Q: What does DFT-r2SCAN give for a neutral Ru-on-Co antisite (next to 8 Al, 4 Co and 2 Ru) in RuCoAl2 (Pmm2) (24-atom cell)?
A: The density of states within about 0.4 eV of the Fermi energy is 0.551 states/eV per atom.

Task: estimate the HSE06+D3(BJ) result for Bi replacing Nb ($\mathrm{Bi_{Nb}}$) in TaNbMo$_2$S$_8$ (Pmm2) (1 in 4).
Answer: density of states within about 0.4 eV of the Fermi energy 0.146 states/eV per atom

Q: What does HSE03 give for Na substituting for Ca in Ca2PdAu (P4/mmm) (1 in 16)?
A: The density of states within about 0.4 eV of the Fermi energy is 0.365 states/eV per atom.

Q: What does DFT-r2SCAN give for Mn replacing Ti ($\mathrm{Mn_{Ti}}$) (3-fold site) in WTiC$_2$ (P31m) (1 in 9)?
A: The density of states within about 0.4 eV of the Fermi energy is 0.427 states/eV per atom.

Task: estimate the r²SCAN+rVV10 result for a neutral Mn-on-Te antisite in MnTe2 (Cmcm) (24-atom cell).
Answer: density of states within about 0.4 eV of the Fermi energy 0.281 states/eV per atom, spin polarisation near the Fermi level -3.04 %, total magnetization of the cell 4.132 μ_B and largest atomic spin magnetic moment 4.232 μ_B

Task: estimate the TM result for HfZr$_3$Ta$_2$W$_2$Si$_4$ (Pm).
Answer: density of states within about 0.4 eV of the Fermi energy 0.293 states/eV per atom

Q: What does vdW-DF-C09 give for a neutral Se-on-S antisite ($\mathrm{Se_{S}}$) in TiPt$_2$S$_2$Se$_4$ (P$\bar{3}$m1) (36-atom cell)?
A: The density of states within about 0.4 eV of the Fermi energy is 0.288 states/eV per atom.

Q: What does rev-vdW-DF2 give for A15 Ta$_3$Au (Pm$\bar{3}$n)?
A: The density of states within about 0.4 eV of the Fermi energy is 1.109 states/eV per atom.

Q: What does SG4 give for TiNb2Mo5 (I4/mmm)?
A: The density of states within about 0.4 eV of the Fermi energy is 0.808 states/eV per atom.

Q: What does DFT-HSE06 give for a neutral Zn-on-Al antisite ($\mathrm{Zn_{Al}}$) (site 1 of 3) in Ba$_2$MgZn$_3$Al$_4$ (P$\bar{4}$m2) (30-atom cell)?
A: The density of states within about 0.4 eV of the Fermi energy is 0.448 states/eV per atom.

Task: estimate the HISS result for Ca substituting for Ta (site 2 of 2) in 6R-TaSe2 (R3m) (1 in 8).
Answer: density of states within about 0.4 eV of the Fermi energy 0.321 states/eV per atom

Task: estimate the DFT-HSE06 result for a neutral Ca self-interstitial ($\mathrm{Ca_{i}}$) in Ca$_3$Mg$_4$ (P6$_3$/m) (28-atom cell).
Answer: density of states within about 0.4 eV of the Fermi energy 0.608 states/eV per atom

Q: What does DFT-HSE06 give for Zn replacing In ($\mathrm{Zn_{In}}$) in Y$_2$IrIn (P4/mmm) (1 in 8)?
A: The density of states within about 0.4 eV of the Fermi energy is 0.449 states/eV per atom.

Q: What does WC give for Pd$_9$CuBi$_2$ (P4/mmm)?
A: The density of states within about 0.4 eV of the Fermi energy is 0.674 states/eV per atom.

Q: What does r²SCAN+D3(BJ) give for Ge replacing Sn ($\mathrm{Ge_{Sn}}$) in Ca$_2$Pt$_2$Sn (C2/m) (1 in 6)?
A: The density of states within about 0.4 eV of the Fermi energy is 0.422 states/eV per atom.

Task: estimate the optB88-vdW result for InPd$_2$SnBi (C2/m).
Answer: density of states within about 0.4 eV of the Fermi energy 0.449 states/eV per atom

Q: What does DFT-HSE06 give for HfPt5Pb2 (I4/mmm)?
A: The density of states within about 0.4 eV of the Fermi energy is 0.391 states/eV per atom, the G$_{Hill}$ is 33.99 GPa, the VRH Young's modulus is 95.41 GPa, the highest zone-center phonon frequency of the computed cell is 192.5 cm^-1, the ν$_H$ is 0.404 and the polycrystalline longitudinal sound velocity is 3.424 km s⁻¹.

Task: estimate the AM05 result for Hg replacing Ga ($\mathrm{Hg_{Ga}}$) (site 2 of 2) in VGa$_3$ (I4/mmm) (1 in 27).
Answer: density of states within about 0.4 eV of the Fermi energy 0.358 states/eV per atom

Q: What does DFT-PBEsol give for Se replacing As ($\mathrm{Se_{As}}$) in NaCl-type indium monoarsenide (1 in 16) (remark: doubtful)?
A: The density of states within about 0.4 eV of the Fermi energy is 0.524 states/eV per atom.

Q: What does DFT-r2SCAN give for Mg$_5$Pd (P4/mmm)?
A: The density of states within about 0.4 eV of the Fermi energy is 0.335 states/eV per atom.

Task: estimate the vdW-DF-cx result for a neutral Si monovacancy ($\mathrm{V_{Si}}$) in Zr$_6$CoSi$_2$ (P31m) (27-atom cell).
Answer: density of states within about 0.4 eV of the Fermi energy 1.106 states/eV per atom

Task: estimate the DFT-HSE06 result for a neutral Sc-on-Pt antisite in CaScPt2Ga2 (P-3m1) (36-atom cell).
Answer: density of states within about 0.4 eV of the Fermi energy 0.471 states/eV per atom

Q: What does r²SCAN+rVV10 give for Mn substituting for Cu (site 1 of 3) in AuCu6Sn5 (P-6m2) (1 in 18)?
A: The density of states within about 0.4 eV of the Fermi energy is 0.361 states/eV per atom, the spin polarisation near the Fermi level is -5.57 %, the total magnetization of the cell is 3.548 μ_B and the largest atomic spin magnetic moment is 3.558 μ_B.

Q: What does DFT (LDA) give for Au replacing Co ($\mathrm{Au_{Co}}$) in ScCoAl$_5$ (P4/mmm) (1 in 4)?
A: The density of states within about 0.4 eV of the Fermi energy is 0.327 states/eV per atom.